Calculated properties

At the vdW-DF-cx level, AuIr2La2 (Immm, No. 71) (remark: doubtful: it includes the strain energy of another functional's geometry) shows a heat of formation of -0.63 eV atom⁻¹.
At the sX-LDA level, CdNiC2O6 (R-3) shows a highest spin magnetic moment among all atomic sites of 1.838 μ_B.
At the r2SCAN meta-GGA level, Ir2Mg3Rh (P4/mmm, No. 123) (on the lattice of RhNi2Mg3) shows a D(E) averaged from about 0.2 eV below to about 0.2 eV above EF of 0.647 states/eV per atom.
At the r2SCAN+rVV10 level, BrHILa (P63mc, No. 186) shows a mh* (harmonic average over directions) of 1.355 m₀.
At the EAM (force field) level, Ag5Al (P4/mmm, No. 123) (at 1.5 GPa) shows a mean atomic volume of 16.7 A^3/atom.
At the r2SCAN meta-GGA level, Li7O6Ta (R3, No. 146) (-1.2% biaxial strain in the (0001) plane) shows a lowest zone-center optical phonon frequency (negative if imaginary) of 196.2 cm⁻¹, a mean electronic dielectric constant ε∞ of 3.243, a directionally averaged long-wavelength refractive index of 1.801 and a ne − no of 0.050.
According to DFT-LDA, In2GaTe2Se (P-3m1) (+3% biaxial strain in the (11-20) plane, other dimensions held) (remark: doubtful) has a D(E) averaged from about 0.2 eV below to about 0.2 eV above EF of 0.419 states/eV per atom.
At the HSE06 hybrid DFT level, Ge2Ti2VZr (P-4m2, No. 115) (-1.5% biaxial strain in the (001) plane) shows a D(E) averaged from about 0.2 eV below to about 0.2 eV above EF of 0.626 states/eV per atom, an energy relative to the unstrained structure of 6.615 meV atom⁻¹ and an average in-plane stress (tensile positive) of -4.360 GPa.
At the HSE06+D3(BJ) level, Br6K2Th (P-31m, No. 162) (+2% uniaxial strain along [11-20]) shows a lowest zone-center optical phonon frequency (negative if imaginary) of -27.79 cm⁻¹.
According to r2SCAN meta-GGA, MgCdO2 (R3m) (at 2 GPa) has a volume change of -1.750 %.
At the DFT-LDA level, NbO8Zr3 (P-43m, No. 215) shows a heat of formation of -3.56 eV atom⁻¹.
At the OFR2 level, vanadium diboride (P63/mmc, No. 194) shows a D(E) averaged from about 0.4 eV below to about 0.4 eV above EF of 0.225 states/eV per atom.
According to DFT (PBEsol), strontium trisulfide (P-421m, No. 113) has a mh* (harmonic average over directions) of 1.060 m₀, a Voigt–Reuss–Hill shear modulus of 29.67 GPa, a Young's modulus (Voigt–Reuss–Hill average) of 73.21 GPa, a single-crystal elastic constant C11 of 79.33 GPa and a single-crystal elastic constant C12 of 44.55 GPa.
At the HSE06 hybrid DFT level, Br6GeNa2Pb (R3, No. 146) (at 3 GPa) shows a theoretical smallest direct gap of 2.962 eV.
At the SG4 level, Al5Sn (Cmmm, No. 65) (on the lattice of Al5Ge) shows a D(E) averaged from about 0.2 eV below to about 0.2 eV above EF of 0.401 states/eV per atom.
According to PET-MAD-S 1.6 (machine-learned potential), Si6GeCSn4 (C2) (+2.4% biaxial strain in the (001) plane, other dimensions held) has a lowest zone-center optical phonon frequency (negative if imaginary) of 80.83 cm⁻¹.